Computed values

[DFT-r2SCAN] cubic ordered In0.25Al0.75P [P-43m, No. 215], K_In center, alloy with an ordered atomic arrangement (remark: this charge state isn't settled): nearest-neighbour distance dNN of K (neighbour: P), charge +1 = 2.84 Å, K displacement from the ideal lattice site, charge state +1 = 0.61 Å